DFT results

## Fe6 Ga1 Si1 (#123)
r²SCAN results
Fe 3d PDOS per atom integrated over occupied states: 6.8
centroid of the occupied Fe 3d PDOS (E_F = 0): -2.63 eV
Ga 4s PDOS per atom integrated over occupied states: 1.3
centroid of the occupied Ga 4s PDOS (E_F = 0): -7.92 eV
Ga 4p PDOS per atom integrated over occupied states: 2.8
centroid of the occupied Ga 4p PDOS (E_F = 0): -3.97 eV

## Co4NiRh2Pt2 (C2/m)
r²SCAN results
Co 3d PDOS per atom integrated over occupied states: 7.6
centroid of the occupied Co 3d PDOS (E_F = 0): -2.97 eV
Ni 3d PDOS per atom integrated over occupied states: 8.8
centroid of the occupied Ni 3d PDOS (E_F = 0): -2.12 eV
Rh 4d PDOS per atom integrated over occupied states: 8.3
centroid of the occupied Rh 4d PDOS (E_F = 0): -3.06 eV

## Bi1 In1 Tl1 (#187)
r2SCAN+rVV10 results
Tl 6s PDOS per atom integrated over occupied states: 1.7
centroid of the occupied Tl 6s PDOS (E_F = 0): -5.65 eV
Tl 6p PDOS per atom integrated over occupied states: 1.4
In 5s PDOS per atom integrated over occupied states: 1.3
centroid of the occupied In 5s PDOS (E_F = 0): -4.72 eV
In 5p PDOS per atom integrated over occupied states: 1.7

## C1 Se3 Zr3 (#11)
r²SCAN results
Zr 4d PDOS per atom integrated over occupied states: 2.8
C 2p PDOS per atom integrated over occupied states: 3.3
centroid of the occupied C 2p PDOS (E_F = 0): -3.42 eV
Se 4p PDOS per atom integrated over occupied states: 4.5
centroid of the occupied Se 4p PDOS (E_F = 0): -3.40 eV

## F20 O4 Te4 Xe1 (#2)
r2SCAN+rVV10 results
Xe 5p PDOS per atom integrated over occupied states: 3.6
occupied Xe 5p band center relative to the valence band maximum: -4.51 eV
Te 5s PDOS per atom integrated over occupied states: 0.7
occupied Te 5s band center relative to the valence band maximum: -9.66 eV
Te 5p PDOS per atom integrated over occupied states: 1.0
occupied Te 5p band center relative to the valence band maximum: -5.56 eV

## B1 Ca1 Pt2 Rh1 (#123)
r²SCAN results
Rh 4d PDOS per atom integrated over occupied states: 8.5
centroid of the occupied Rh 4d PDOS (E_F = 0): -2.44 eV
Pt 5d PDOS per atom integrated over occupied states: 9.1
centroid of the occupied Pt 5d PDOS (E_F = 0): -3.72 eV
B 2p PDOS per atom integrated over occupied states: 2.6
centroid of the occupied B 2p PDOS (E_F = 0): -5.28 eV

## Ca5 Ni2 (#15)
r²SCAN results
Ni 3d PDOS per atom integrated over occupied states: 9.2
centroid of the occupied Ni 3d PDOS (E_F = 0): -1.37 eV

## filled skutterudite EuOs₄Sb₁₂
r2SCAN+rVV10 results
Eu 5d PDOS per atom integrated over occupied states: 1.7
Eu 4f PDOS per atom integrated over occupied states: 6.8
centroid of the occupied Eu 4f PDOS (E_F = 0): -0.51 eV
Os 5d PDOS per atom integrated over occupied states: 7.3
centroid of the occupied Os 5d PDOS (E_F = 0): -2.00 eV
Sb 5s PDOS per atom integrated over occupied states: 1.6